Crystal; Space group; Case; Theory; Calculated bandgap energy [eV]
antiperovskite Ca3PbO; Pm-3m; -; PBE0; 1.04
CdO6Si2Sn; C2/c; (001)-plane biaxial strain: -2.4%; TPSS; 3.25